First-principles data

Q: What does HSE06 give for an O vacancy with added N near the interface of La-doped HfO2/SiO2 on Si(001) (first SiO2/HfO2 interface (no. 2), 0.2 Å into the amorphous HfO2) (remark: one site in one model; shallow levels aren't counted)?
A: The stable defect charge state q from VBM to CBM of Si is -1 e.